Simulation summary

Crystal  Symmetry  Functional  DOS effective mass md* of the conduction band [m₀]  Effective conduction band density of states (300 K) [cm⁻³]  gap to the next-higher conduction band in the same spin channel [eV]  Effective mass (holes) [m₀]  Valence band DOS mass [m₀]  Hole effective density of states (Nv) at 300 K [cm⁻³]
rhombohedral MnHgLi2Cl6  R3, #146  r²SCAN+U  0.69  1.4e+19  0.43  2.5  3.5  1.6e+20